PBEsol gives the (001) surface plane of ZrTa5Ru6 in P2/m, monoclinic (13.6 Å film) a work function φ of 4.67 eV.
r2SCAN+SOC gives the (110) surface plane of GaBi2 in I4/mmm, tetragonal (13.2 Å film) a work function φ of 4.00 eV.